| formula | space group | case | method | result | measured |
|---|---|---|---|---|---|
| Cs$_{2}$SbBr$_{6}$ | Fm-3m, cubic | - | HSEsol | density 4.58 g/cc; ΔE vs. competing phases -7 meV atom⁻¹ | - |
| TcCoO$_{3}$ | R3c, rhombohedral | - | r2SCAN meta-GGA | density 6.49 g/cc; ΔE vs. competing phases 30 meV atom⁻¹; cohesive energy per atom 5.33 eV atom⁻¹ | - |
| Zn$_{3}$Pd$_{2}$Mn | P4/mmm, tetragonal | - | r2SCAN meta-GGA | max. atomic moment 3.86 μ_B; saturation magnetisation μ_0M_s 0.00 T; abs((N_↑ − N_↓)/(N_↑ + N_↓)) at E$_{F}$ 0.00 %; energy gain of the FM state over the most stable alternative spin configuration -34 meV per magnetic atom | - |
| CoO | P4$_{2}$/mnm, tetragonal | - | r²SCAN+U | shear modulus μ 27 GPa; tensile modulus 77 GPa | CoO (cubic, Fm-3m): shear modulus = 70 GPa (293 K, polycrystal average from single-crystal data), Young's modulus = 186 GPa (polycrystal, 293 K) |
| MgWN2 | R3m | - | a learned potential, Reuss's bound at 300 K, on a structure that the potential relaxed and DFT didn't | MLIP-predicted bulk modulus (Reuss average) at 300 K 266.3 GPa | - |
| MnCoYF$_{7}$ | Pnma, orthorhombic | - | r²SCAN+U | density 4.38 g/cc; ΔE vs. competing phases 78 meV atom⁻¹ | - |
| alpha-Cu$_{2}$P$_{2}$O$_{7}$ | C2/c, monoclinic | - | r²SCAN+rVV10 | bulk modulus B 97 GPa | - |
| WIn$_{2}$N$_{4}$ | P2$_{1}$/c, monoclinic | - | r2SCAN meta-GGA | enthalpy of formation -0.16 eV atom⁻¹ | - |
| Bi$_{2}$Sb$_{3}$P$_{3}$ | P1, triclinic | - | r²SCAN+rVV10 | density 6.42 g/cc; ΔE vs. competing phases 23 meV atom⁻¹; cohesive energy per atom 3.00 eV atom⁻¹; D(E$_{F}$) 0.02 per eV per atom | - |
| GaGdO$_{2}$ | C2/m, monoclinic | - | r2SCAN meta-GGA | max. atomic moment 6.85 μ_B; saturation magnetisation μ_0M_s 0.00 T; abs((N_↑ − N_↓)/(N_↑ + N_↓)) at E$_{F}$ 0.00 %; energy gain of the FM state over the most stable alternative spin configuration -9 meV per magnetic atom | - |
| Sc2Fe2Ge2C | C2/m | - | r2SCAN meta-GGA | enthalpy of formation -0.53 eV atom⁻¹ | - |
| WNF | P2$_{1}$/c, monoclinic | - | r²SCAN+rVV10 | density 9.64 g/cc; ΔE vs. competing phases 4 meV atom⁻¹; cohesive energy per atom 6.17 eV atom⁻¹ | - |
| pyrochlore Lu2V2O7 | Fd-3m | - | r2SCAN meta-GGA | enthalpy of formation -3.21 eV atom⁻¹ | - |
| Ru$_{2}$ZrO$_{6}$ | Pbcn, orthorhombic | - | r2SCAN meta-GGA | mean atomic volume 11.1 Å³/atom | - |
| Cu$_{3}$BiO$_{4}$ | Pmmn, orthorhombic | - | r²SCAN+rVV10 | density 7.56 g/cc; ΔE vs. competing phases 95 meV atom⁻¹; cohesive energy per atom 4.13 eV atom⁻¹ | - |
| GaCuMn$_{2}$ | P4/mmm, tetragonal | (1 0 1) surface | r2SCAN meta-GGA | surface energy per unit area 1.46 J m⁻² | - |